Simulation summary

Compound  Space group  Case  Method  Remark  Result
aluminum  Fm-3m  uniaxial tension along [100] superimposed on a constant hydrostatic tensile stress of 2 GPa, other stress components relaxed, stress and strain relative to the hydrostatic state  r2SCAN  past the first instability in r2SCAN  tensile stress (true) at 20% extension 11.6 GPa; tensile stress (true) at 22.5% extension 12.4 GPa; tensile stress (true) at 25% extension 12.9 GPa; tensile stress (true) at 27.5% extension 13.2 GPa; tensile stress (true) at 30% extension 13.3 GPa; tensile stress (true) at 32.5% extension 13.2 GPa
V_O with added H near the a-SiO₂/a-InGaZnO₄ interface  -  depth in a-InGaZnO₄ = 1.3 Å, relative to interface 1  r2SCAN  one site in one model; the passivant doesn't stay bonded at the defect; this method missed its lab check  O–H separation at charge state +3 0.980 Å; harmonic O-H stretch wavenumber, charge state +3 3430 cm⁻¹; anharmonic O-H stretch wavenumber, charge state +3 3159 cm⁻¹; harmonic O-D stretch wavenumber at charge state +3 2497 cm⁻¹; anharmonic stretch wavenumber of the O-D bond, charge +3 2355 cm⁻¹
non-crystalline In-Ga oxide of metal composition In:Ga = 1:1  -  O atom (neighbours In at 2.09 Å (which has 5 O), In at 2.09 Å (5 O), In at 2.15 Å (6 O); 2.42 Å from the defect) at an O vacancy (charge +2; the missing O was bonded to 3 In and 1 Ga; nearest metals Ga at 2.0 Å, In at 2.3 Å, In at 2.5 Å, In at 2.7 Å and In at 3.3 Å)  HSE06 ΔSCF on r²SCAN geometries  not checked against measurements; a learned potential made the glass; without the cell's charged background, about 0.2 eV higher per unit of positive charge  O 1s XPS binding energy shift vs. the mean over O atoms in the defect-free film -0.16 eV
clean (0001) facet of Ru  -  reaction HfCp2Cl2 → Hf(C5H5)Cl2* + C5H5* (HfCp2Cl2 = dichlorobis(cyclopentadienyl)hafnium), simulation cell cross-section 1.01 nm²  r²SCAN+rVV10  not checked against measurements  reaction energy to the adsorbed products, relative to the separated reactants -4.05 eV
CaTiO₃ crystallized in a perovskite lattice  -  Pnma, stress-free, axes apc ≤ bpc ≤ cpc  r²SCAN+rVV10  not checked against measurements  mean bridging-anion bond angle between neighbouring octahedra 154.3 degrees; largest deviation of α, β or γ from 90° 0.9 degrees
ZrF₄ (β polymorph), (100) surface  -  reaction Zr* + F* + Hdmae(g) → Zr(dmae)* + HF(g) (dmae = 2-dimethylaminoethoxide) at a top Zr atom (originally bonded to 6 F), 1.54 nm^2 surface supercell  r²SCAN+rVV10  not checked against measurements  ligand-uptake reaction energy -1.12 eV
the gas-phase dissociation RuCl(NH2)⁻ → Ru(NH2)⁻ + Cl  -  -  ωB97M-V//ωB97X-D3(BJ)  not checked against measurements; a ground state's spin is unsure; spin-contaminated  reaction energy for dissociation at 0 K 5.25 eV
(110) MgF₂  -  reaction Mg(DME)* + 2 F* → Mg vacancy + MgF2(DME)(g) (DME = 1,2-dimethoxyethane) at a top Mg atom (originally bonded to 5 F), 1.58 nm^2 surface supercell  ωB97M-V//r²SCAN+rVV10  not checked against measurements  energy change on desorption of the etch product 6.34 eV
iPrOH adsorbed on bare InP(110)  -  coverage 0.68 per nm², intact  r²SCAN+rVV10  -  deformation energy of the substrate 0.10 eV; energy cost of distorting the adsorbate from its free geometry to its adsorbed geometry 0.03 eV; interaction energy between the distorted adsorbate and distorted surface -1.28 eV; nonlocal vdW term of the adsorption energy -0.26 eV
wurtzite AlN alloyed with Ca and Hf at 8.33% and 8.33% of the cation sites, respectively  -  (0001) film, εxx = εyy = +2%, single SQS cell (Al₄₀Ca₄Hf₄N₄₈), single ferroelectric domain  r2SCAN  not checked against measurements  elastic stiffness C11 304 GPa; elastic stiffness C12 116 GPa; elastic stiffness C13 111 GPa; elastic stiffness C33 244 GPa; elastic stiffness C44 111 GPa
SiBr₂(ads) on Si-terminated MoSi₂(112), tetragonal phase  -  -  optB88-vdW//rev-vdW-DF2  the same calculation in rev-vdW-DF2 missed its lab check on binding energies  harmonic ΔG_ads at 200 °C, 10 Pa -0.84 eV; harmonic ΔG_ads at 300 °C, 10 Pa -0.57 eV; harmonic ΔG_ads at 400 °C, 10 Pa -0.31 eV
gas-phase dissociation Ti(NEt2) → Ti + NEt2  -  -  CCSD(T)//ωB97X-D3(BJ)  not checked against measurements; a ground state's spin is unsure  energy required to break the bond at T = 0 K 2.85 eV